Computed values

crystal	symmetry	system	experiment	functional	result
CdCl2F2Rb2	I4/mmm	at 1.5 GPa	-	r2SCAN	lowest ω_opt(Γ) (< 0 if imaginary) 57.65 cm-1; mean high-frequency relative permittivity 2.562; mean long-wavelength refractive index 1.601; signed birefringence (n_ε − n_ω) 0.053
GaNi2Pd	P4/mmm	-	-	HSEsol	lowest ω_opt(Γ) (< 0 if imaginary) 118.9 cm-1
MgNb2O6	C2/m	on the lattice of MgV2O6	-	r2SCAN	lowest ω_opt(Γ) (< 0 if imaginary) 113.0 cm-1
FeInRh2	P4/mmm	under uniaxial strain of -4.5% in the [100] direction	-	r2SCAN	lowest ω_opt(Γ) (< 0 if imaginary) 133.3 cm-1
ordered BeCd0.5Zn0.5S2	P3m1	-	-	r2SCAN+D3(BJ)-ATM	lowest ω_opt(Γ) (< 0 if imaginary) 43.18 cm-1; mean high-frequency relative permittivity 5.277; mean long-wavelength refractive index 2.297; signed birefringence (n_ε − n_ω) 0.102
ordered Hf0.5Ti0.5PdW	Imm2	under uniaxial strain of +2.25% in the [010] direction	-	HSE12s	lowest ω_opt(Γ) (< 0 if imaginary) -41.17 cm-1
NaN3 (sodium azide)	I4/mcm	-	NaN3 (R-3m): electronic permittivity = 2.2, refractive index = 1.52 (along c), size of the birefringence = 0.36 (at 589 nm)	PBEsol	lowest ω_opt(Γ) (< 0 if imaginary) 115.5 cm-1; mean high-frequency relative permittivity 2.854; mean long-wavelength refractive index 1.689; signed birefringence (n_ε − n_ω) -0.317
ordered In0.8Ga0.2As	Imm2	-	-	r2SCAN	lowest ω_opt(Γ) (< 0 if imaginary) 47.63 cm-1
LaNbO4	I41/a	-1.5% uniaxial strain along [001]	unstrained LaNbO4 (C2/c): refractive index = 2.087 (at 589 nm, least principal value)	r2SCAN	lowest ω_opt(Γ) (< 0 if imaginary) 91.00 cm-1; mean high-frequency relative permittivity 4.358; mean long-wavelength refractive index 2.087; signed birefringence (n_ε − n_ω) -0.053
FeSc3N	Pm-3m	-	-	r2SCAN	lowest ω_opt(Γ) (< 0 if imaginary) 129.6 cm-1
Sc2InAlN4	Pm	-1% uniaxial strain along [010]	-	r2SCAN	lowest ω_opt(Γ) (< 0 if imaginary) 116.4 cm-1; mean high-frequency relative permittivity 5.867; mean long-wavelength refractive index 2.422
PdPtRuV	Pmmm	-	-	r2SCAN	lowest ω_opt(Γ) (< 0 if imaginary) 16.70 cm-1
ordered CdSe0.2Te0.8	I-4m2	-	-	Stillinger-Weber (force field)	lowest ω_opt(Γ) (< 0 if imaginary) 41.68 cm-1
T′-lanthanum copper oxide	-	+3% (110) biaxial strain	-	HISS	lowest ω_opt(Γ) (< 0 if imaginary) 104.3 cm-1
Cl6Pb2RbTl	R3	-	-	r2SCAN	lowest ω_opt(Γ) (< 0 if imaginary) 38.36 cm-1
Ga3Al2P3Sb2	R3m	-	-	PET-OMAD-S (machine-learned potential)	lowest ω_opt(Γ) (< 0 if imaginary) 40.15 cm-1; lattice thermal conductivity at 300 K, averaged over x, y and z 14.53 W/mK; in-plane (⊥ c) lattice thermal conductivity at 300 K 17.38 W/mK; isotropic average of the lattice thermal conductivity tensor at 300 K in the absence of isotopic disorder 14.78 W/mK
C3HfNbTa	Imm2	uniaxial strain ∥ [100]: -1.5%, transverse dimensions constant	-	SevenNet-0 (machine-learned potential)	lowest ω_opt(Γ) (< 0 if imaginary) 89.10 cm-1
Ir2La	Fd-3m	-	-	PBEsol	lowest ω_opt(Γ) (< 0 if imaginary) 57.21 cm-1
MnO6SnSr2	I4/m	-2.4% (001) biaxial strain	-	PET-OMat-S (machine-learned potential)	lowest ω_opt(Γ) (< 0 if imaginary) 92.99 cm-1
Co3V2	I4/mmm	-	-	PBEsol	lowest ω_opt(Γ) (< 0 if imaginary) 101.2 cm-1
Mg2O3S3ScW	P1	-	-	PET-OMAD-S (machine-learned potential)	lowest ω_opt(Γ) (< 0 if imaginary) 116.4 cm-1
BaBrTe	Immm	-	-	PBEsol	lowest ω_opt(Γ) (< 0 if imaginary) -26.31 cm-1
CdSe2Te4Zn5	P3m1	-	-	r2SCAN	lowest ω_opt(Γ) (< 0 if imaginary) 24.36 cm-1; lattice thermal conductivity at 300 K, averaged over x, y and z 6.550 W/mK; in-plane (⊥ c) lattice thermal conductivity at 300 K 7.307 W/mK; isotropic average of the lattice thermal conductivity tensor at 300 K in the absence of isotopic disorder 6.743 W/mK
Ta2O5 (ditantalum pentoxide)	Cmmm	-	-	r2SCAN	lowest ω_opt(Γ) (< 0 if imaginary) -33.57 cm-1